Computed values

HSE06-D3(BJ)//r2SCAN+rVV10 run on H-terminated Si(100)-(2×1), one H per surface dimer atom, reaction Ru(tmm)(CO)3 → Ru(tmm)(CO)2* + CO (Ru(tmm)(CO)3 = tricarbonyl(trimethylenemethane)ruthenium), 1.18 nm² supercell (remark: r2SCAN+rVV10 missed its lab check on barriers) finished: activation barrier (from the adsorbed state) = 1.68 eV, transition-state energy (relative to the separated reactants) = 1.19 eV
DFT (r2SCAN) run on amorphous In-Zn oxide (In:Zn = 1:3), O atom (neighbours Zn at 1.91 Å (which has 4 O), Zn at 1.95 Å (4 O), Zn at 1.96 Å (5 O), Zn at 2.02 Å (4 O); H at 2.14 Å; 2.14 Å from the defect) at interstitial H (charge 0; as H on metal; nearest metals Zn at 1.7 Å, Zn at 2.0 Å, Zn at 2.2 Å, Zn at 2.7 Å and Zn at 2.8 Å) (remark: a learned potential made the glass; the structure isn't a minimum in HSE06; this form is never the stable one in HSE06) finished: isotropic ¹⁷O hyperfine coupling = -46.0 MHz, principal ¹⁷O hyperfine value (smallest in size) = -31.6 MHz, principal ¹⁷O hyperfine value (middle in size) = -31.7 MHz, principal ¹⁷O hyperfine value (largest in size) = -74.8 MHz
r2SCAN+rVV10 run on Pt adatom on free-standing monolayer 2H-MoTe2 (remark: the carrier is lower when delocalised; the same atoms are lower as another defect; such values missed their lab check) finished: transition level above valence band (0/-1) = 1.45 eV, transition level below conduction band (0/-1) = -0.27 eV, transition level relative to the vacuum level (0/-1) = -3.63 eV
PBEsol on r2SCAN+rVV10 geometries run on unsupported (-111) nanosheet comprising 6 cationic layers of m-ZrO2 (P21/c), bare, doped with 2 N for O and 1 O vacancy per 44 Å² cell, dopants in the second cation layer (remark: the same calculation in r2SCAN+rVV10 missed its lab check) finished: segregation energy from the film's middle (negative if favorable) = -0.138 eV per N
LAK ΔSCF on r2SCAN geometries run on amorphous In-Ga-Zn oxide (In:Ga:Zn = 3:2:1), In atom (neighbours O at 2.12, 2.15, 2.21 and 2.28 Å; H at 1.73 Å; nearest metal In at 3.28 Å; 1.73 Å from the defect) at interstitial H (charge -1; as H on metal; nearest metals In at 1.7 Å, Zn at 2.8 Å, In at 3.1 Å, Ga at 3.2 Å and Ga at 3.2 Å) (remark: not checked against measurements; a learned potential made the glass; usually not the lowest form at this charge; without the cell's charged background, about 0.2 eV higher per unit of positive charge) finished: core-level In 3d binding-energy shift (relative to its element's mean in the defect-free film) = -0.46 eV
collision-limit rate theory on ωB97M-V//ωB97X-D3(BJ) run on the gas-phase ligand exchange NbBr5 + AlCl3 → NbBr4Cl + AlBrCl2 (remark: not checked against measurements; no saddle was found, and the real rate may be far lower) finished: log10 of an upper bound on the rate constant in cm³ molecule⁻¹ s⁻¹ (100 °C, high-pressure limit) = -9.7, log10 of an upper bound on the rate constant in cm³ molecule⁻¹ s⁻¹ (200 °C, high-pressure limit) = -9.7, log10 of an upper bound on the rate constant in cm³ molecule⁻¹ s⁻¹ (300 °C, high-pressure limit) = -9.6, log10 of an upper bound on the rate constant in cm³ molecule⁻¹ s⁻¹ (400 °C, high-pressure limit) = -9.6
rev-vdW-DF2 run on CH3CHOH on the (111) surface of rhodium finished: shortest bond from adsorbate C to surface Rh = 2.08 Å, shortest bond from adsorbate O to surface Rh = 2.23 Å, longest C-H bond length within the adsorbate = 1.11 Å, C-C bond length within the adsorbate = 1.51 Å, C-O bond length within the adsorbate = 1.47 Å, O-H bond length within the adsorbate = 0.98 Å
rev-vdW-DF2 run on CH3* on Si-terminated IrSi(011) (axis setting b < a < c), surface cell area 1.57 nm² (remark: not checked against measurements; a forced packing, past saturation) finished: mean adsorption energy per adsorbate (negative if bound) (11.4 per nm²) = -1.82 eV, mean adsorption energy per adsorbate (negative if bound) (12.1 per nm²) = -1.68 eV
DFT-PBEsol run on orthorhombic (oIII, Pca2_1) Hf0.25Zr0.75O2 with 4.69% of its oxygen sites left vacant without charge compensation, zero stress, single Zr24Hf8O61 SQS, homogeneous polarization switching via the tetragonal phase (remark: not checked against measurements) finished: switching barrier = 52.0 meV per formula unit, energy of the reversed state relative to the start, with the dopants left in place = 0.3 meV per formula unit, spontaneous polarization (half the charge switched along c) = 57.7 μC/cm²
RPBE + transition-state theory with r2SCAN vibrations run on trinickel silicide (Ni3Si) (Pm-3m), 0.2 at% Ni above stoichiometry (remark: the same calculation in r2SCAN missed its lab check on diffusion in compounds; uses lower magnetic states in which it wasn't relaxed) finished: Arrhenius activation energy at 300 °C of the net-transport (not tracer) diffusivity of whole formula units = 2.81 eV, log10 of the net-transport (not tracer) diffusivity of whole formula units in cm²/s at 100 °C = -40.0, log10 of the net-transport (not tracer) diffusivity of whole formula units in cm²/s at 300 °C = -26.9, log10 of the net-transport (not tracer) diffusivity of whole formula units in cm²/s at 400 °C = -23.2
rev-vdW-DF2 with HSE06 band edges run on α-tellurium dioxide (P41212), B(Te) defect, chemical potentials referenced to the elemental phases (remark: not checked against measurements) finished: formation energy with Fermi level in mid gap = -2.29 eV, most stable charge with Fermi level in mid gap = -1 e
PBE0-D3(BJ)//ωB97X-D3(BJ) run on gas-phase dissociation TaCl4(OMe) → TaCl3(OMe) + Cl (remark: not checked against measurements) finished: bond dissociation energy at 0 K = 3.91 eV
transition-state theory on ωB97M-V//r2SCAN+rVV10 run on a-Al2O3 (7.2 OH/nm²), reaction O-[C3H9Si]* + MoO2Br2 → O-MoO2Br* + [C3H9Si]Br at a full inhibitor layer of (dimethylamino)trimethylsilane (bound by SiMe3(NMe2) + H* → SiC3H9* + C2H7N; 2.7 per nm²), less one molecule per cell,, lateral cell area 1.11 nm², under 10 Pa of gas (remark: not checked against measurements; one patch of a glass that a learned potential made; the slab has a lower form; with estimated vibrations) finished: log10 of the net rate per site in s⁻¹, ignoring competing reactions (250 °C) = -1.7, log10 of the net rate per site in s⁻¹, ignoring competing reactions (400 °C) = -1.0, log10 of the net rate per site in s⁻¹, ignoring competing reactions (550 °C) = -0.8
ωB97M-V without VV10//ωB97X-D3(BJ) run on gaseous RhCp(CO)2, name: dicarbonyl(cyclopentadienyl)rhodium finished: dipole moment = 2.36 D
rev-vdW-DF2 on r2SCAN+rVV10 geometries run on amorphous SiBCN with 8 at.% H (Si28B24N54C8H10 model), reaction Si-N + H2O → Si-OH + H-N of one molecule with one Si-N bond, at one 1.81 Å bond picked for a low product, with the attacked Si bonded to 4 N, and the leaving N to 2 B and 1 Si at angles of 98° and 110° to the bond (remark: the same calculation in r2SCAN+rVV10 missed its lab check on reaction energies; the glass is a bond-switching model; this glass's gap and easiest reactions may be those of defects; the molecule splits at another bond first) finished: reaction energy (from the free gas and the empty glass, negative if favourable) = -3.08 eV
LAK on r2SCAN geometries run on In-Ga-O in the amorphous phase (In:Ga at. ratio 3:1), In atom (neighbours O at 2.10, 2.14, 2.16, 2.20, 2.38 and 2.47 Å; nearest metal In at 3.17 Å; 4.55 Å from the defect) at an O vacancy (charge +1; the missing O was bonded to 1 In and 2 Ga; nearest metals Ga at 1.7 Å, In at 2.1 Å, Ga at 2.4 Å, Ga at 2.7 Å and Ga at 3.5 Å) (remark: not checked against measurements; a learned potential made the glass; the isotropic part lacks core polarization; this form is never the stable one in HSE06) finished: isotropic ¹¹⁵In hyperfine coupling = 58.7 MHz, principal ¹¹⁵In hyperfine value (smallest in size) = 55.9 MHz, principal ¹¹⁵In hyperfine value (middle in size) = 56.4 MHz, principal ¹¹⁵In hyperfine value (largest in size) = 63.7 MHz
r2SCAN + T-matrix and Boltzmann transport run on monoclinic HfO2 (P21/c), Sn on Hf's site, charge -2, no free-carrier scattering, 1e20 defects/cm³ (remark: this method missed its lab check on dopants that give free carriers; the defect's scattering is probably a little low; the host's anharmonic force constants fit less well than usual) finished: mean phonon-defect scattering rate from the force-constant change alone (1.5 THz) = 6.6 ns⁻¹, mean phonon-defect scattering rate from the force-constant change alone (2 THz) = 30 ns⁻¹, mean phonon-defect scattering rate from the force-constant change alone (3 THz) = 83 ns⁻¹, mean phonon-defect scattering rate from the force-constant change alone (4 THz) = 73 ns⁻¹, mean phonon-defect scattering rate from the force-constant change alone (6 THz) = 95 ns⁻¹, mean phonon-defect scattering rate from the force-constant change alone (8 THz) = 130 ns⁻¹
r2SCAN+rVV10 run on a-SiO2 (4.1 OH/nm²), surface O atom (bonded to Si, and to Xe of the adsorbate; accepting an H bond from O; 0.7 Å below the adsorbate-free surface's top heavy atom) beside reacted XeF2 (split into FXe (on O) and F (on Si)), θ = 0.69 nm⁻² (remark: one small patch, and a learned potential made the glass; the surface is metastable, as it has a lower form; other products may be lower) finished: bond length O-Si = 1.64 Å, bond length O-Xe (to the adsorbate) = 2.10 Å, hydrogen-bond length from H to its acceptor (accepted from O) = 1.77 Å
LC-ωPBE-D3(BJ)/SMD//B3LYP-D4 run on aqueous reaction H3PO4 + Y(OH)2(OYCl2(H2O))(H2O) → YCl2(OP(O)(OH)2)(H2O) + Y(OH)3(H2O), undissociated solutes at 1 mol L⁻¹ in pure water, no explicit solvent molecules (remark: checked against only a few measurements) finished: Gibbs energy of reaction at 25 °C = -7.4 kJ/mol
r2SCAN+rVV10 on rescaled rev-vdW-DF2 geometries run on single Ge-for-Co substitution 3.0 Å under the mixed Co–Si termination of CoSi(100) (remark: the same calculation in rev-vdW-DF2 missed its lab check on pure metals; the slab may have a lower magnetic state; metastable, as a structure with a displaced host atom lies over 1 eV lower) finished: segregation energy (from the like site 4.3 Å deep, negative if this site is favored) = -0.68 eV
ωB97M-V//ωB97X-D3(BJ) run on the gas-phase dissociation Ta(NtBu)(NEt2)2⁺ (rearranged) → Ta(NtBu)(NEt2) + NEt2⁺ (rearranged) (remark: not checked against measurements) finished: dissociation energy at 0 K = 3.41 eV
hybrid DFT (HSE06) run on Si2N2O (Cmc21), interstitial H next to interstitial H, charge +1, spin 1/2, about C1 symmetry, nucleus: O with 2 Si at 1.62 to 1.63 Å, 2.22 Å from the atom with the most spin (remark: this charge is never the stable one) finished: principal ¹⁷O hyperfine value (smallest in size) = -21.2 MHz, principal ¹⁷O hyperfine value (middle in size) = -21.3 MHz, principal ¹⁷O hyperfine value (largest in size) = -43.1 MHz, core-polarization part of the isotropic ¹⁷O hyperfine coupling = 5.34 MHz
DFT (r2SCAN) run on wurtzite GaN (P63mc), Sb on Ga's site, charge +2 finished: distance from Sb to N (the 3 nearest N) = 1.99 Å, stretching force constant between Sb and N (the 3 nearest N) = 15.3 eV/Å², distance from Sb to N (the 4th nearest N) = 2.01 Å, stretching force constant between Sb and N (the 4th nearest N) = 14.3 eV/Å²
HSE06 (relaxed in HSE06) run on fluorine incorporated in place of oxygen in an amorphous InGaZnO4 network quenched at 270 kelvin per picosecond, nearest neighbors of the original O atom: Ga (1.83 Å), Zn (2.02 Å), In (2.14 Å), In (2.21 Å), EF = EC, vs. ½F2 and ½O2 (remark: a learned potential made the glass; not checked against measurements; one site in one model; includes a lasting rearrangement of the glass) finished: formation energy (charge -1) = 1.06 eV
hybrid DFT (HSE06) run on amorphous Al2O3 on amorphous InGa3Zn2O8, O atom (bonded to 1 Ga at 1.88 Å, 2 Zn at 1.98 to 2.07 Å and 1 In at 2.23 Å; 6.5 Å into the amorphous InGa3Zn2O8 from the interface) in a stack (remark: one small model of the interface) finished: intrinsic-atomic-orbital (IAO) charge of O (ground state) = -1.03 e
DFT (r2SCAN) run on amorphous In-Ga-Zn oxide (In:Ga:Zn = 4:2:3), O atom (bonded to 1 In, 1 Ga and 1 Zn; 2.51 Å from the defect) at an O vacancy (charge +2; the missing O was bonded to 2 In, 1 Ga and 1 Zn; nearest metals Zn at 1.8 Å, Ga at 2.5 Å, In at 2.6 Å, In at 2.7 Å and Zn at 3.5 Å) (remark: not checked against measurements; a learned potential made the glass; the structure isn't a minimum in HSE06; without the cell's charged background, about 0.2 eV higher per unit of positive charge; with the core hole its sign may differ) finished: initial-state O 1s binding-energy shift (relative to its element's mean in the defect-free film) = 0.04 eV, initial-state O 1s binding-energy shift (relative to the same atom without the defect) = 0.36 eV
RPBE on rescaled r2SCAN geometries run on titanium monosilicide (TiSi) (Pnma), freestanding 0.5 nm (001) film, film of 8 atomic layers at 300 K, two Si/Ti surface layers, each 1.13 Å from the adjacent Si/Ti layer as cleaved, current flow parallel to [010] (remark: not checked against measurements) finished: ballistic conductance per width (Fermi level shifted by -0.2 eV) = 3.87 G₀/nm, ballistic conductance per width (Fermi level shifted by -0.1 eV) = 4.72 G₀/nm, ballistic conductance per width (Fermi level shifted by +0.1 eV) = 4.74 G₀/nm, ballistic conductance per width (Fermi level shifted by +0.2 eV) = 4.42 G₀/nm
r2SCAN molecular dynamics run on clean W(100) surface, one impact of a neutral 25 eV He atom, incident along the normal, on a line that passes 0.53 Å from W at the top and 1.73 Å from W 1.5 Å below the top, slab at 0 K, at the moment of the greatest force on the projectile (remark: one trajectory, not a mean) finished: force on the projectile = 87.8 eV/Å, distance from the projectile to the nearest W atom = 1.04 Å, depth of the projectile (below the host's highest atom, negative above it) = -0.84 Å, kinetic energy of the projectile = 5.86 eV
r2SCAN-D4//ωB97X-D3(BJ) run on gaseous ZrMeCl, name: chloro(methyl)zirconium (remark: not checked against measurements; a ground state's spin is unsure; not a one-electron transition, so may not be a spectrum's first strong band) finished: vertical ionization energy = 6.93 eV
rev-vdW-DF2 run on reaction Ta(N(CH3)2)4(NH3)* → Ta(N(CH3)2)4* + NH3* on N-terminated ε-TaN(10-11) (remark: this method puts whole depositions too far uphill) finished: reaction energy (each species adsorbed separately) = -1.69 eV
DFT (r2SCAN) run on scandium trialuminide (Al3Sc) (Pm-3m), slip by 1/6[11-2] on the (111) plane, interplanar spacing at the slip plane 2.29 Å, 3% compressive strain normal to the slip plane, work against the constant normal stress included finished: slip vector length = 1.668 Å
HSE06 ΔSCF on r2SCAN geometries run on zirconium silicate (ZrSiO4) (I41/amd), V(Zr) defect, charge -2, atom: O with 1 O at 1.49 Å, 1 Si at 1.71 Å and 1 Zr at 2.38 Å, 2.3 Å from the defect (remark: such values missed their lab check) finished: core-level O 1s binding-energy shift (relative to the perfect crystal) = 2.09 eV